Simulation summary

1. amorphous InGaO_x (In/Ga = 1/2), Ga atom (with a share of the trapped electrons; neighbours O at 1.83, 1.90 and 1.96 Å; nearest metal Ga at 2.41 Å; 2.01 Å from the defect) at an O vacancy (charge 0; the missing O was bonded to 3 Ga; nearest metals Ga at 1.6 Å, Ga at 2.0 Å, Ga at 2.1 Å, In at 3.3 Å and Ga at 3.4 Å): HSE06 on r2SCAN geometries (remark: such values missed their lab check; a learned potential made the glass; includes a lasting rearrangement of the glass) ⁷¹Ga QCC (C_Q) -31.7 MHz, ηQ 0.29
2. Ga1 N1, O_N–Li_Ga complex, net spin moment: 2 μB for charge +1, 1 μB for charge 0: DD-r2SCAN (0/+) CTL above the VBM 0.45 eV, (0/+) CTL below the CBM 3.24 eV
3. amorphous In-Zn oxide (In:Zn = 2:1), In atom (with a share of the trapped electrons; neighbours O at 2.07, 2.16, 2.23 and 2.24 Å; nearest metal In at 2.91 Å; 1.88 Å from the defect) at an O vacancy with one H 2.5 Å away (charge -1; as H on metal; the missing O was bonded to 4 In; the metals nearest to the vacant site are In at 1.6 Å, In at 1.9 Å, In at 2.4 Å, In at 2.6 Å and Zn at 3.6 Å): r²SCAN (remark: not checked against measurements; a learned potential made the glass; it may ionize in a larger cell; metals trap two of the electrons, and in HSE06 such forms are almost never as stable as charge +1; without the cell's charged background, about 0.2 eV higher per unit of positive charge; with the core hole its sign may differ) In 1s binding energy shift without final-state effects, relative to the In average in the defect-free film 0.23 eV, In 1s binding energy shift in the initial-state approximation, relative to the same atom without the defect 0.26 eV
4. m-ZrO2, Ga_Zr–C_O complex, charge 0, spin 1/2, on the O site with 3 Zr at a mean 2.09 Å, about C1 symmetry, nucleus: O with 4 Zr at 2.13 to 2.36 Å, 2.81 Å from the atom with the most spin: r2SCAN on HSE06 geometries (remark: this charge is never the stable one; in a test radical the isotropic part was over 25% off the all-electron value) ¹⁷O isotropic hyperfine coupling constant -10.1 MHz, ¹⁷O dipolar hyperfine coupling T (A∥ = a_iso + 2T) -2.76 MHz